{"formula": "ilmenite-type ZnTiO3", "sg": "R-3", "xc": "HISS", "theoretical widest gap near the Fermi level [eV]": 5.678, "theoretical gap between filled and empty levels [eV]": 5.678, "experiment": "band gap = 3.06 eV"}